Calculated properties

* BiFeOTe2 [P1]: r2SCAN nearest neighbours (Fe–O) 1.95 Å, nearest neighbours (Bi–O) 2.23 Å, nearest neighbours (Fe–Te) 2.59 Å
* tetragonal SrFeAgP [P4/nmm, no. 129]: r2SCAN states at the Fermi level per eV per atom of its element (Sr 4d) 0.35, states at the Fermi level per eV per atom of its element (Fe 3d) 0.53, states at the Fermi level per eV per atom of its element (Ag 4d) 0.021, states at the Fermi level per eV per atom of its element (P 3p) 0.082
* Sr2Cu7Al12 [P-3]: r2SCAN width of hyperbolic range 0.00 eV, mean interband ε2 from 800 to 2500 nm 54
* cubic Mg3MnO4 [Pm-3m, no. 221]: r2SCAN+U distance to the next valence band of its spin 0.00 eV